Simulation summary

crystal & system & functional & remark & quadrupole coupling C_Q of ²H [MHz] & field-gradient asymmetry η \\
\hline
amorphous InGaZnO4 of low density (4.75 g/cm³) & H atom (neighbours In at 1.92 Å (which has 4 O), In at 1.97 Å (4 O); nearest O at 2.69 and 2.72 Å) at an O vacancy holding one H (charge +1; as H on metal; the missing O was bonded to 3 In; nearest metals In at 2.2 Å, In at 2.2 Å, In at 3.0 Å, Zn at 3.2 Å and In at 3.7 Å) & r²SCAN & such values missed their lab check, which had only other elements; a learned potential made the glass & 0.048 & 0.29 \\